Computed values

[r2SCAN meta-GGA] ZrSiO4 in I41/amd, interstitial P, in the lowest form on its migration path (remark: a rival form or path lies close; not checked against measurements): lowest of the three principal elastic dipole components, charge -1, Fermi level pinned to the VBM (positive = lattice dilation) = 16.2 eV, middle principal elastic dipole moment at charge -1, Fermi level at VBM (sign convention: positive expands the crystal) = 21.1 eV, largest principal elastic dipole component, q = -1, Fermi level referenced to and set at the VBM (positive sign for lattice dilation) = 30.8 eV
[RPBE] B1 TiC, Sc at the Ti position (Sc_Ti) (remark: not checked against measurements): principal value of the isotropic elastic dipole tensor, P (positive = expansive) = 6.5 eV
[PBEsol on r²SCAN+rVV10 geometries] Ge-doped rutile TiO2 (5 Ge replacing Ti in 8 formula units), one quasi-random cell, stress-free, space group Immm, the ideal rutile cell's axes a ≤ b (remark: not checked against measurements): mean O Born charge Z* parallel to a = -2.44 e, mean Born charge of oxygen in the b direction = -2.44 e, mean O Born charge Z* parallel to the c axis = -2.76 e
[PBE0-D3(BJ)//ωB97X-D3(BJ)] the gas-phase ion-pair formation e⁻ + TaF5(OH2) → TaF4(OH2)⁺ + F⁻ + e⁻ (remark: not checked against measurements): minimum energy thermochemically required for the reaction at 0 K = 9.46 eV
[r²SCAN+rVV10] free-standing (101) slab of tetragonal (P42/nmc) ZrO2 with 3 cation layers, both surfaces with 4 × (2 F in place of one O) per 45 Å² cell each, indexed to a 3.6 Å × 3.6 Å × 5.2 Å cell (remark: not checked against measurements; it may have no barrier to the lower form; only metastable): mean Bader charge of the cations in cation layer 1, counted inward from the surface and averaged over the two faces = 2.74 e, mean Bader charge of the cations in cation layer 2, counted inward from the surface and averaged over the two faces = 2.70 e
[PBEsol ΔSCF on r²SCAN+rVV10 geometries] bare (111)-oriented copper surface, C atom (bonded to 3 H and I) of intact adsorbed CH3I, adsorption density 1.14 nm⁻² (remark: its lab check passed, but had no case like this): C 1s XPS peak position on a Fermi-referenced binding-energy scale calibrated with one measured line = 284.29 eV
[DD-PBE0] hydrogen interstitial (H_i) in a-In-Ga-Zn-O with In:Ga:Zn = 5:1:3, mean of the values at the individual sites (remark: a learned potential made the glass; not checked against measurements; only 4 of 24 sites gave a value; in r2SCAN it would probably ionise first at some sites; a larger cell would probably lower r2SCAN's barrier at most sites): lowest elementary-step barrier for H leaving a metal to become a hydroxyl, charge -1 = 0.99 eV
[RPBE] MoSi2 in No. 139, structure type C11b, tensile axis [001], superposed hydrostatic tension held at 2 GPa, other stresses relaxed, hydrostatic state taken as zero stress and strain (remark: past the first instability in r2SCAN): true tensile stress σ at ε = 10% = 26.7 GPa, true tensile stress σ at ε = 12.5% = 29.5 GPa, true tensile stress σ at ε = 15% = 31.1 GPa, true tensile stress σ at ε = 17.5% = 31.7 GPa, true tensile stress σ at ε = 20% = 31.3 GPa, true tensile stress σ at ε = 22.5% = 30.2 GPa
[B2GP-PLYP-D3(BJ)//ωB97X-D3(BJ)] gaseous Fe(acac)2, name: bis(acetylacetonato)iron (remark: not checked against measurements; not a one-electron transition, so may not be a spectrum's first strong band): vertical photodetachment energy of the anion = 0.38 eV
[r2SCAN meta-GGA] amorphous GaZnO_x (Ga/Zn = 1/5), O atom (bonded to 2 Ga and 1 Zn; 2.94 Å from the defect) at an O vacancy holding two H (charge 0; as two H on metals; the missing O was bonded to 2 Ga and 1 Zn; nearest metals Ga at 1.7 Å, Zn at 1.9 Å, Ga at 2.9 Å, Zn at 3.4 Å and Zn at 3.6 Å) (remark: such values missed their lab check; a learned potential made the glass; includes a lasting rearrangement of the glass): ¹⁷O quadrupole coupling C_Q (eQV_zz/h) = 4.94 MHz, ηQ = 0.55
[optB88-vdW//rev-vdW-DF2] layer of adsorbed C5H7O2 on a Mo(321) slab, 1.67 nm² cell, acac: acetylacetonate (remark: not checked against measurements): mean formation energy per adsorbate at 0.6 per nm², referenced to CH4(g), H2O(g) and H2(g) = 1.81 eV, mean formation energy per adsorbate at 1.2 per nm², referenced to CH4(g), H2O(g) and H2(g) = 1.80 eV, mean formation energy per adsorbate at 1.8 per nm², referenced to CH4(g), H2O(g) and H2(g) = 1.77 eV, mean formation energy per adsorbate at 2.4 per nm², referenced to CH4(g), H2O(g) and H2(g) = 1.78 eV, mean formation energy per adsorbate at 3.0 per nm², referenced to CH4(g), H2O(g) and H2(g) = 2.22 eV, mean formation energy per adsorbate at 3.6 per nm², referenced to CH4(g), H2O(g) and H2(g) = 2.49 eV
[transition-state theory on CCSD(T)//PBE0-D3(BJ)] gas-phase reaction Ta(OMe)5 + H2 → TaH(OMe)4 + MeOH (remark: not checked against measurements; the saddle lies below the separated products): log10 k_eff (s⁻¹) per molecule at 100 Pa co-reactant pressure and 200 °C = -9.1, log10 k_eff (s⁻¹) per molecule at 100 Pa co-reactant pressure and 300 °C = -6.9, log10 k_eff (s⁻¹) per molecule at 100 Pa co-reactant pressure and 400 °C = -5.4
[r2SCAN meta-GGA] S substituting for Al at the Σ9 (221)[1-10] symmetric tilt grain boundary in CsCl-type RuAl, lowest-energy site, one solute atom per 0.80 nm²: d_min(S-Ru) at the S solute = 2.20 Å, d_min(S-Al) at the S solute = 2.82 Å, Bader charge of the S solute = -0.74 e, Voronoi cell volume of the S solute = 12.0 Å3
[r2SCAN meta-GGA] β-Si3N4, Hf–Mg complex (Hf_Si–Mg_Si), charge 0, C1 symmetry, local vibrational mode: the 2nd highest of 4, mostly of atoms other than the defect's Mg (remark: may lie within the host's longitudinal optical band): fraction of the mode's kinetic energy on one N atom 1.92 Å from the defect Mg atom = 0.51, kinetic energy distribution (KED) fraction for one nitrogen atom in the vicinity of the defect = 0.12, kinetic energy distribution (KED) fraction for one silicon atom in the vicinity of the defect = 0.08, fraction of the mode's kinetic energy on one N atom 1.93 Å from the defect Mg atom = 0.04, fraction of the mode's kinetic energy on one N atom 1.90 Å from the defect Mg atom = 0.02
[rev-vdW-DF2 on r²SCAN+rVV10 geometries] single Hf atom on freestanding monolayer 1H-WS2 with one W and its six coordinating S atoms removed (remark: not checked against measurements; the empty opening is metastable; leaving the opening costs more): through-plane migration barrier across the sheet from the landing site = 0.19 eV
[ωB97M(2)//PBE0-D3(BJ)] gas-phase reaction SiCl3I → SiCl3 + I: enthalpy of bond dissociation at 298 K = 304.4 kJ mol⁻¹
[harmonic transition-state theory on rev-vdW-DF2] the reaction Cu(hfac)(vtms)* → Cu(CF3C(O)CC(CF3)O)(vtms)* + H* on Al-terminated θ-CuAl2(001) precovered with 15.9 Al per nm², 1.83 nm² cell, hfac: hexafluoroacetylacetonate, vtms: vinyltrimethylsilane, SiC5H12 (remark: this method missed its lab check on clean surfaces' barriers; the barrier may be far too high, as the path may not begin at the reactant's lowest pose; may be too fast, as any rise to the separated fragments isn't counted): log10 of the reaction probability per incident gas molecule at 300 °C = -0.9
[rev-vdW-DF2 on r²SCAN+rVV10 geometries] isolated Cu atom on a suspended pristine GaS monolayer (remark: the same calculation in r2SCAN+rVV10 missed its lab check): adsorption energy at the most stable site, relative to the isolated atom (positive = bound) = 1.05 eV
[RPBE//r²SCAN+rVV10] GaF3(01-12), fivefold site, reaction Ga* + 3 F* + 3 HCl(g) → Ga vacancy + GaCl3(g) + 3 HF(g) at a top Ga atom (originally bonded to 5 F), 2.01 nm² supercell (remark: r2SCAN+rVV10 missed its lab check on which materials etch): overall ΔE per removed atom = 1.20 eV
[PBE0-D3(BJ)//ωB97X-D3(BJ)] the gas-phase dissociative ionization e⁻ + ScCl3(NH3) → ScCl2(NH3) + Cl⁺ + 2 e⁻ (remark: not checked against measurements): minimum energy thermochemically required for the reaction at 0 K = 18.20 eV
[B3LYP-D4/C-PCM] the aqueous cleavage of the Si-H bond of Si(GeH3)(SiH3)(OH)-H (a cluster model of SiGe) by OH⁻, 3 further explicit waters, etchant at 1 mol/L, associative path (remark: this method missed its lab check): free energy difference at 25 °C between the two points that fix the ωB97M-V barrier (upper minus lower) = 67.3 kJ mol⁻¹
[PBEsol ΔSCF on r²SCAN+rVV10 geometries] bare CoSi2(111), ending in a Si-Co-Si trilayer, C atom (in C2F3O; bonded to 3 F and C) of reacted CF3COOH (split into OH (on Co and Si) and C2F3O (on Co and Si)), coverage 0.91 per nm² (remark: not checked against measurements; other products may be lower): C 1s binding energy shift with respect to C bound to 3 F and another C in gaseous CF3COOH (adsorbate-free surface's work function added) = -2.62 eV
[DFT (PBEsol)] hydroxylated (0001) surface of α-Al2O3 at a bridging OH coverage of 15.3 nm⁻², band of the O-H stretch of hydrogen-bonded OH bonded to two Al and Mo (the higher in wavenumber of 2 such; one mode per cell) at the reacting site after the step O-H* + MoOCl4 → O-MoOCl3* + HCl, 1.4 nm² surface cell (remark: such values missed their lab check in r2SCAN+rVV10; the product may have lower forms): harmonic vibrational wavenumber ν̃ = 3344 1/cm
[optB86b-vdW on r²SCAN geometries] Rh in Fm-3m, dissolved W (remark: the same calculation in r2SCAN missed its lab check on differences between solutes): activation energy for vacancy-mediated diffusion at equilibrium, referenced to the most stable site = 4.29 eV
[HSE06 on r²SCAN+rVV10 geometries] polar Pca2₁ phase of HfO2 with 12.5 cat.% Sc and compensating vacancies on 3.12% of O sites, film orientation (001), -2% biaxial strain, Hf28Sc4O62 simulation cell, one quasi-random structure (remark: not checked against measurements): calculated bandgap energy (counting any defect levels) = 5.39 eV
[CCSD(T)//ωB97X-D3(BJ)] the gas-phase dissociative electron attachment e⁻ + SiMe2(NMe2)2 → SiMe2(NMe2)⁻ + NMe2 (remark: not checked against measurements): minimum energy thermochemically required for the reaction at 0 K = 3.27 eV
[r²SCAN-D4/SMD//B3LYP-D4] aqueous cleavage of the Sn-O bond of Sn(OH)3-OGa(OH)2(H2O) (a cluster model of an oxide of In, Ga, Zn or Sn, such as IGZO or ITO) by HF2⁻, microsolvated by 3 extra waters, 1 mol/L etchant, metal binds the entering ligand first (remark: this method missed its lab check; includes the metal's uptake of water; the metal may hold too few waters; forms with a further bridge, which can be much lower, were left out): G(reactant complex) − G(separated reactants) at 25 °C = -76.1 kJ mol⁻¹, Gibbs energy of activation Δ‡G for TS1 measured from the isolated reactants (formation of the Sn-F bond, 25 °C) = -33.2 kJ mol⁻¹, relative Gibbs energy ΔG of the intermediate (bond uncleaved, incoming non-water group bound to the metal, 25 °C, separated reactants as zero) = -101.9 kJ mol⁻¹, ΔG_TS2 relative to the free reactants (Sn-O breaking, T = 25 °C) = -57.3 kJ mol⁻¹, Gibbs energy ΔG of the post-reactive complex relative to the reactants at infinite separation (25 °C) = -112.6 kJ mol⁻¹
[ωB97X-D3(BJ)] gaseous TaCl4(OtBu), name: (tert-butoxo)tetrachlorotantalum: ZPE correction = 3.590 eV
[DFT (PBEsol)] Chevrel phase Mo6CdS8, structure optimized with r2SCAN: Sharvin conductance per unit area through the (0001) plane = 0.247 ×10¹⁵ S/m², Sharvin conductance per unit area through the (10-10) plane = 0.224 ×10¹⁵ S/m², Sharvin conductance per unit area through the (11-20) plane = 0.223 ×10¹⁵ S/m², Sharvin conductance per unit area through the (10-11) plane = 0.243 ×10¹⁵ S/m²
[r²SCAN+rVV10] amorphous HfO2 with 6.7 OH per nm², reaction C2H2N3* + H* → triazole at a full inhibitor layer of 1,2,4-triazole (bound by triazole + OH* → C2H2N3* + H2O; 4.2 per nm²), 1.19 nm² cell (remark: one patch of a glass that a learned potential made; other bonds change too): Bader net atomic charge of the reacting O at the saddle point = -1.33 e, Bader net atomic charge of the reacting H at the saddle point = 0.57 e
[PBE0-D3(BJ)//ωB97X-D3(BJ)] gas-phase ion-pair formation e⁻ + MeCHO → HCO⁺ + CH3⁻ + e⁻, parent molecule: acetaldehyde (remark: not checked against measurements): minimum energy thermochemically required for the reaction at 0 K = 12.03 eV
[r²SCAN+rVV10] N,N'-di-tert-butylacetamidine adsorbed on α-cristobalite SiO2(101) with 4.9 single silanols per nm², adsorbed without dissociation, 0.61/nm²: min. d(H···N), H-bond with surface O-H as the donor = 1.56 Å, largest C-N bond length change upon adsorption = 0.031 Å, largest adsorption-induced change in C-C bond length = -0.018 Å, largest C-H bond length change upon adsorption = -0.012 Å